Q: What does RPBE give for O diffusion along the Σ5 (001) twist grain boundary in bcc W (remark: the same calculation in r2SCAN missed its lab check)?
A: The energy penalty for substitutional occupancy by O relative to its most stable state there is 1.02 eV and the ΔE(O_i) relative to the most stable O state there is 0.00 eV.

Q: What does r2SCAN ΔSCF on r2SCAN+rVV10 geometries give for a Zr atom (bonded to 4 Cl, and to O and F of the surface) of intact adsorbed ZrCl4 on fluorinated monoclinic HfO2(001), with 7.6 bridging F per nm² (coverage 0.95 per nm²) (remark: its lab check passed, but had no case like this; one of several forms of this termination; the surface is metastable, as it has a lower form; its calibration, in a metal, may not carry over; less sure for a transition metal in a compound)?
A: The Zr 3d5/2 BE (vs. E_vac of the adsorbate-free surface, one-point calibration to experiment) is 188.23 eV.

Q: What does r²SCAN give for tantalum-site palladium in rock salt TaC (remark: not checked against measurements)?
A: The diagonal component of the isotropic elastic dipole tensor, P11 = P22 = P33 (positive for lattice expansion) is 3.3 eV.

Q: What does HSE give for an N atom (bonded to 2 Si at 1.61 Å with an angle of 122°; 3.3 Å from the defect's centre; 6.4 Å into the amorphous Si3N4 from the other interface) at interstitial Si (charge -2; 5.8 Å into the amorphous Si3N4 from the interface) in a stack of SiO2/Si3N4 (remark: one small model of the interface; includes a wider rearrangement of the stack; a bond of the stack has broken)?
A: The ground-state intrinsic atomic orbital (IAO) charge on the nitrogen atom is -1.19 e.

Task: estimate the ωB97M(2) with measured sublimation enthalpies result for Co(CH2CHCH2)(CO)3(g) + 3 O3(g) → Co(s) + 6 CO2(g) + (5/2) H2(g) (remark: the same calculation in ωB97M-V missed its lab check).
Answer: 298 K reaction enthalpy -23.15 eV

Task: estimate the r²SCAN result for a Ga atom (bonded to 5 O; 2.45 Å from the defect) at interstitial H (charge +1; as a hydroxyl; nearest metals Ga at 2.4 Å, In at 2.6 Å, Ga at 2.7 Å, Ga at 2.7 Å and In at 3.2 Å) in amorphous InGaZnO_x (In/Ga/Zn molar ratio 3/2/1) (remark: such values missed their lab check; a learned potential made the glass).
Answer: ⁷¹Ga NMR quadrupolar coupling parameter C_Q -17.4 MHz and electric field gradient asymmetry parameter 0.74

Task: estimate the r²SCAN result for the recoil ejection of Ti(OH) from the surface of hydroxylated anatase TiO2(001), with 4.7 terminal OH per nm² (center-of-mass impulse on Ti(OH) along the outward normal, with its Ti atom 2.25 Å below the highest atom and 4 Ti-O bonds to the substrate, cell area 1.28 nm², T = 0 K) (remark: on a coarse k-mesh that may miss the band edges).
Answer: calculated Eg (slab, before recoil) 2.80 eV

Task: estimate the r²SCAN result for Be on Mg's site in rutile MgF2 in P42/mnm.
Answer: Q_Bader(Be), q = 0 1.82 e

Task: estimate the r²SCAN result for a Ga atom (neighbours O at 1.82, 1.85 and 1.91 Å; H at 1.63 Å; nearest metal In at 3.09 Å; 1.63 Å from the defect) at an O vacancy holding one H (charge +1; as H on metal; the missing O was bonded to 2 In and 1 Ga; nearest metals Ga at 2.0 Å, In at 2.3 Å, In at 2.7 Å, Zn at 3.7 Å and Ga at 3.8 Å) in amorphous InGaZnO_x (In/Ga/Zn molar ratio 10/1/1) (remark: not checked against measurements; a learned potential made the glass; without the cell's charged background, about 0.2 eV higher per unit of positive charge; with the core hole its sign may differ).
Answer: initial-state ΔBE(Ga 1s) vs. the Ga mean in the defect-free film 0.85 eV and initial-state gallium 1s core-electron binding energy minus that of the same atom without the defect 0.47 eV

Task: estimate the HISS result for the oxygen self-interstitial in C-type Y2O3 (net magnetization 1 μB (q = -1), 0 μB (q = -2)) (remark: one charge is never the lowest (negative U); this method missed its lab check).
Answer: double acceptor level (-2/-1) above Ev 2.21 eV and double acceptor level (-2/-1) below Ec 4.21 eV

Task: estimate the optB86b-vdW on r2SCAN geometries result for platinum diffusion via vacancies in Ru2Al3 in No. 139 (Ru sublattice, paired with V_Ru, rich limits at the elemental references or the onset of spontaneous vacancy formation, other compounds not considered) (remark: the same calculation in r2SCAN missed its lab check; an upper bound; diffusion in real samples may be far faster).
Answer: activation energy of diffusion with equilibrium vacancies, Ru-rich 5.45 eV and activation energy of diffusion with equilibrium vacancies, Al-rich 3.78 eV

Q: What does RPBE give for CoSi2 in No. 225 (fluorite structure, (110)[1-10] shear, other stress components relaxed)?
A: The shear stress (true) at 1.4% applied shear strain is 0.59 GPa, the shear stress (true) at 3.5% applied shear strain is 1.46 GPa, the shear stress (true) at 7% applied shear strain is 2.93 GPa, the shear stress (true) at 10.5% applied shear strain is 4.48 GPa, the shear stress (true) at 14% applied shear strain is 6.02 GPa and the shear stress (true) at 17.5% applied shear strain is 7.56 GPa.

Q: What does transition-state theory on RPBE with PBEsol's prefactor give for a single Sn adatom at a close-packed step of Ta(110) (remark: the same calculation in r2SCAN+rVV10 missed its lab check on barriers)?
A: The hop-over (roll-over) step-descent rate per path at 25 °C is 0.16 s⁻¹, the hop-over (roll-over) step-descent rate per path at 100 °C is 69 s⁻¹, the hop-over (roll-over) step-descent rate per path at 250 °C is 68000 s⁻¹ and the hop-over (roll-over) step-descent rate per path at 400 °C is 3.1e+06 s⁻¹.

Task: estimate the HSE result for Nb on Hf's site near the interface of monoclinic HfO2(001) on amorphous SiO2 (1.0 Å into the monoclinic HfO2 from interface 2, at a site bonded to 7 O) (remark: one site in one model; this method missed its lab check).
Answer: ε(0/-1) − E_VBM, a-SiO2 5.74 eV and Ec − E(0/-1), amorphous SiO2 1.74 eV

Task: estimate the PBE0-D3(BJ) on r2SCAN+rVV10 geometries result for one He atom in amorphous Ta3N5 (remark: not checked against measurements; a learned potential made the glass).
Answer: 5-cell median of the bottleneck energy on the easiest permeation path through the glass, relative to the permeant in vacuum 1.71 eV

Q: What does PBEsol ΔSCF on r2SCAN+rVV10 geometries give for a surface Ga atom (bonded to 4 O, and to F of the adsorbate; 1.8 Å below the adsorbate-free surface's top heavy atom) beside intact adsorbed MoF6 on hydroxylated (010) surface of β-Ga2O3 with OH densities of 5.8 nm⁻² (terminal) and 5.8 nm⁻² (bridging) (at a coverage of 0.73/nm²) (remark: its lab check passed, but had no case like this; at best metastable, as a reacted form is lower; a bond of the surface opens)?
A: The Ga 2p3/2 binding energy shift relative to the substrate peak is 0.43 eV.